First-principles data

| crystal | space group | method | result |
|---|---|---|---|
| MnPd8Zn2 | C2/m | r²SCAN | magnitude of the Zn quadrupole coupling constant 4.88 MHz; position of the highest-frequency peak in the zinc NQR spectrum 1.46 MHz |
| CuNiFe4O8 | C2/m | r2SCAN+U | magnitude of the Ni quadrupole coupling constant 9.51 MHz; position of the highest-frequency peak in the nickel NQR spectrum 4.76 MHz |
| Ti3TcZn2 | P4/mmm | r²SCAN | magnitude of the Zn quadrupole coupling constant 1.66 MHz; position of the highest-frequency peak in the zinc NQR spectrum 0.448 MHz |
| BaMgPt2Sn | I-4m2 | r²SCAN | magnitude of the Mg quadrupole coupling constant 3.34 MHz; position of the highest-frequency peak in the magnesium NQR spectrum 1.00 MHz; principal EFG component V_zz at the Sn site -3.39 ×10²¹ V/m²; Sn quadrupolar asymmetry parameter η_Q 0.00 |
| LiNbAs2O7 | P1 | r²SCAN | magnitude of the Nb quadrupole coupling constant 56.0 MHz; position of the highest-frequency peak in the niobium NQR spectrum 9.23 MHz |
| Ba2PdZn6Ga | R-3m | r²SCAN | magnitude of the Pd quadrupole coupling constant 25.0 MHz; position of the highest-frequency peak in the palladium NQR spectrum 7.51 MHz; principal EFG component V_zz at the Zn site -6.78 ×10²¹ V/m²; Zn quadrupolar asymmetry parameter η_Q 0.00; magnitude of the Zn quadrupole coupling constant 20.0 MHz; position of the highest-frequency peak in the zinc NQR spectrum 6.00 MHz |
| EuZnSn | Pnma | r²SCAN | magnitude of the Zn quadrupole coupling constant 8.46 MHz; position of the highest-frequency peak in the zinc NQR spectrum 2.53 MHz; principal EFG component V_zz at the Sn site -5.18 ×10²¹ V/m²; Sn quadrupolar asymmetry parameter η_Q 0.59 |
| Ba2Au6InSi | R-3m | r²SCAN | magnitude of the In quadrupole coupling constant 133 MHz; position of the highest-frequency peak in the indium NQR spectrum 22.1 MHz; principal EFG component V_zz at the Si site 1.88 ×10²¹ V/m²; Si quadrupolar asymmetry parameter η_Q 0.00 |
| Ba2IrO4 | P4/mmm | r²SCAN | magnitude of the O quadrupole coupling constant 3.55 MHz; position of the highest-frequency peak in the oxygen NQR spectrum 1.06 MHz |
| Mg14GaSb | Amm2 | r²SCAN | magnitude of the Sb quadrupole coupling constant 54.8 MHz; position of the highest-frequency peak in the antimony NQR spectrum 15.7 MHz |
| Li2Cu2TeO6 | C2/m | r2SCAN+U | magnitude of the Cu quadrupole coupling constant 74.7 MHz; position of the highest-frequency peak in the copper NQR spectrum 37.5 MHz; principal EFG component V_zz at the Te site -5.66 ×10²¹ V/m²; Te quadrupolar asymmetry parameter η_Q 0.70 |
| Gd(OH)2Cl | Pnma | r2SCAN+rVV10 | magnitude of the Cl quadrupole coupling constant 8.92 MHz; position of the highest-frequency peak in the chlorine NQR spectrum 4.65 MHz |
| NbNiSe5 | Cmcm | r2SCAN+rVV10 | magnitude of the Nb quadrupole coupling constant 19.7 MHz; position of the highest-frequency peak in the niobium NQR spectrum 3.26 MHz |
| LiNiCl4 | P-1 | r2SCAN+U+rVV10 | magnitude of the Ni quadrupole coupling constant 5.36 MHz; position of the highest-frequency peak in the nickel NQR spectrum 3.01 MHz |
| Nb2VFe3 | R-3m | r²SCAN | magnitude of the V quadrupole coupling constant 2.02 MHz; position of the highest-frequency peak in the vanadium NQR spectrum 0.434 MHz; principal EFG component V_zz at the Fe site -2.93 ×10²¹ V/m²; Fe quadrupolar asymmetry parameter η_Q 0.14 |
| RbKS2 | P-62m | r2SCAN+rVV10 | magnitude of the K quadrupole coupling constant 0.161 MHz; position of the highest-frequency peak in the potassium NQR spectrum 0.083 MHz |
| BaNi2As4 | I4/mmm | r²SCAN | magnitude of the Ni quadrupole coupling constant 2.19 MHz; position of the highest-frequency peak in the nickel NQR spectrum 1.09 MHz; principal EFG component V_zz at the As site -17.6 ×10²¹ V/m²; As quadrupolar asymmetry parameter η_Q 0.98; magnitude of the As quadrupole coupling constant 133 MHz; position of the highest-frequency peak in the arsenic NQR spectrum 76.1 MHz |
| Na2LiCoF6 | I4/m | r2SCAN+U | magnitude of the Li quadrupole coupling constant 0.023 MHz; position of the highest-frequency peak in the lithium NQR spectrum 0.011 MHz; principal EFG component V_zz at the Co site 0.33 ×10²¹ V/m²; Co quadrupolar asymmetry parameter η_Q 0.00; magnitude of the Co quadrupole coupling constant 3.39 MHz; position of the highest-frequency peak in the cobalt NQR spectrum 0.727 MHz |
| MoICl3 | Cc | r2SCAN+U+rVV10 | magnitude of the I quadrupole coupling constant 278 MHz; position of the highest-frequency peak in the iodine NQR spectrum 74.6 MHz |
| BaGd2PtO5 | P4/mbm | r²SCAN | magnitude of the Gd quadrupole coupling constant 328 MHz; position of the highest-frequency peak in the gadolinium NQR spectrum 164 MHz |
| AgFe2I6Cl2 | P-3 | r2SCAN+U+rVV10 | magnitude of the I quadrupole coupling constant 618 MHz; position of the highest-frequency peak in the iodine NQR spectrum 167 MHz; principal EFG component V_zz at the Cl site 9.74 ×10²¹ V/m²; Cl quadrupolar asymmetry parameter η_Q 0.00; magnitude of the Cl quadrupole coupling constant 19.2 MHz; position of the highest-frequency peak in the chlorine NQR spectrum 9.62 MHz |
| InTiNbO6 | P-31c | r²SCAN | magnitude of the Ti quadrupole coupling constant 7.20 MHz; position of the highest-frequency peak in the titanium NQR spectrum 1.54 MHz; principal EFG component V_zz at the Nb site 5.20 ×10²¹ V/m²; Nb quadrupolar asymmetry parameter η_Q 0.00; magnitude of the Nb quadrupole coupling constant 40.2 MHz; position of the highest-frequency peak in the niobium NQR spectrum 6.70 MHz |
| SrCr2As2 | I4/mmm | r²SCAN | magnitude of the Cr quadrupole coupling constant 7.71 MHz; position of the highest-frequency peak in the chromium NQR spectrum 3.86 MHz; principal EFG component V_zz at the As site 6.92 ×10²¹ V/m²; As quadrupolar asymmetry parameter η_Q 0.00; magnitude of the As quadrupole coupling constant 52.1 MHz; position of the highest-frequency peak in the arsenic NQR spectrum 26.0 MHz |
| CsCrO3F | Cc | r²SCAN | magnitude of the Cr quadrupole coupling constant 17.5 MHz; position of the highest-frequency peak in the chromium NQR spectrum 8.76 MHz; principal EFG component V_zz at the F site 10.2 ×10²¹ V/m²; F quadrupolar asymmetry parameter η_Q 0.01 |